Computed values

Crystal; Space group; Functional; Volume [Å³/atom]
tetragonal Ga4Sb2AsP; P-42m, #111; DFT (PBE); 26.0